Computed values

Task: estimate the r2SCAN+U result for FeAuO3 (space group C2/m).
Answer: shortest Fe–O distance 1.91 Å and shortest Au–O distance 1.97 Å

Q: What does r²SCAN give for Zr3BN (space group Cmcm)?
A: The shortest Zr–N distance is 2.25 Å and the shortest Zr–B distance is 2.43 Å.

Q: What does r²SCAN give for Y6P2Se3S (space group C2/m)?
A: The shortest Y–P distance is 2.73 Å, the shortest Y–S distance is 2.78 Å and the shortest Y–Se distance is 2.93 Å.

Task: estimate the r2SCAN+rVV10 result for Pb3OSeS (space group P21/m).
Answer: shortest Pb–O distance 2.25 Å, shortest Pb–S distance 2.69 Å and shortest Pb–Se distance 2.93 Å